At the r2SCAN level, hexagonal Al₅Sr₃ in No. 194 (remark: metallic, and in good metals electrons carry most of the heat) shows a Pugh's ratio B/G of 1.40, a speed of longitudinal sound waves of 5.16 km/s, a transverse wave speed cT of 3.12 km/s, a mean sound velocity vm of 3.45 km/s, a Debye temperature of 345 K and a lower limit of lattice thermal conductivity of 0.71 W/(m K).
At the r2SCAN level, rhombohedral ordered PbZr₀.₅Ti₀.₅O₃ in No. 160 shows a Pugh's ratio B/G of 3.93, a speed of longitudinal sound waves of 4.67 km/s, a transverse wave speed cT of 2.04 km/s, a mean sound velocity vm of 2.30 km/s, a Debye temperature of 287 K and a lower limit of lattice thermal conductivity of 0.86 W/(m K).
At the r2SCAN level, tetragonal CoTaY in No. 129 (remark: metallic, and in good metals electrons carry most of the heat) shows a Pugh's ratio B/G of 2.57, a speed of longitudinal sound waves of 4.36 km/s, a transverse wave speed cT of 2.21 km/s, a mean sound velocity vm of 2.48 km/s, a Debye temperature of 272 K and a lower limit of lattice thermal conductivity of 0.67 W/(m K).
According to r2SCAN+rVV10, red HgI₂ has a Pugh's ratio B/G of 2.81, a speed of longitudinal sound waves of 1.89 km/s, a transverse wave speed cT of 0.93 km/s, a mean sound velocity vm of 1.04 km/s, a Debye temperature of 91 K and a lower limit of lattice thermal conductivity of 0.18 W/(m K). In experiments on it, the longitudinal speed of sound is 1.896 km/s (tetragonal, 293 K, Hill average from single-crystal constants, ultrasonic pulse), the transverse speed of sound is 0.959 km/s (tetragonal, 293 K, Hill average of single-crystal elastic constants, ultrasonic pulse) and the Debye temperature is 94 K (tetragonal, 293 K, from elastic constants, Hill average from single-crystal constants, ultrasonic pulse).
At the r2SCAN level, rhombohedral MoHf₃C₄ in No. 166 (remark: metallic, and in good metals electrons carry most of the heat) shows a Pugh's ratio B/G of 1.34, a speed of longitudinal sound waves of 6.74 km/s, a transverse wave speed cT of 4.12 km/s, a mean sound velocity vm of 4.55 km/s, a Debye temperature of 594 K and a lower limit of lattice thermal conductivity of 1.6 W/(m K).
According to r2SCAN+rVV10, K2Na(CO3)(HCO3)·2H2O in Pnma has a Pugh's ratio B/G of 2.56, a speed of longitudinal sound waves of 4.24 km/s, a transverse wave speed cT of 2.15 km/s, a mean sound velocity vm of 2.41 km/s, a Debye temperature of 320 K and a lower limit of lattice thermal conductivity of 0.95 W/(m K).
At the r2SCAN level, orthorhombic SnInMgY in No. 47 (remark: metallic, and in good metals electrons carry most of the heat) shows a Pugh's ratio B/G of 1.90, a speed of longitudinal sound waves of 4.09 km/s, a transverse wave speed cT of 2.27 km/s, a mean sound velocity vm of 2.53 km/s, a Debye temperature of 260 K and a lower limit of lattice thermal conductivity of 0.57 W/(m K).
At the r2SCAN level, orthorhombic Pd₄MoNb in No. 47 (remark: metallic, and in good metals electrons carry most of the heat) shows a Pugh's ratio B/G of 2.42, a speed of longitudinal sound waves of 5.59 km/s, a transverse wave speed cT of 2.89 km/s, a mean sound velocity vm of 3.23 km/s, a Debye temperature of 389 K and a lower limit of lattice thermal conductivity of 1.0 W/(m K).